First-principles data

PuCa2TlBr8 [P2/m, No. 10] was studied in r2SCAN+U, where its magnitude of the Pu spin magnetic moment with spin-orbit coupling equals 4.65 μB and its net spin moment with SOC equals 4.86 μB per formula unit. Within r2SCAN+U, V4MgO8 [Pm, No. 6] is found to have a ρ_calc of 4.30 g/cc. Mo5Nb2Ti5 [C2/m, No. 12] was studied in DFT-r2SCAN, where its electric field gradient Vzz at Nb equals 2.91 ×10²¹ V/m², its ηQ(Nb) equals 0.34, its Nb NQCC (absolute value) equals 22.5 MHz and its highest-frequency Nb NQR line equals 3.72 MHz. Sc4IrPd3 [P4/mmm] was studied in DFT-r2SCAN, where its Bader volume averaged over Sc sites equals 10.5 Å3, its Bader volume averaged over Ir sites equals 25.4 Å3 and its Bader volume averaged over Pd sites equals 24.3 Å3. ZrRuRhZn [Pmmm] was studied in DFT-r2SCAN, where its imaginary part of the interband dielectric function at 3 eV equals 22 and its imaginary part of the interband dielectric function at 5 eV equals 13. Within DFT-r2SCAN, tinaksite (K2NaCa2TiSi7O20H) is found to have an energy separation between the two highest valence bands of 0.00 eV. Within DFT-r2SCAN, UCoLiS3 [P21/m, No. 11] is found to have an electron mass parallel to the b-axis of 4.3 m0. Cu4MgP3 [P4/mmm, No. 123] was studied in DFT-r2SCAN, where its formation enthalpy equals -0.20 eV/atom.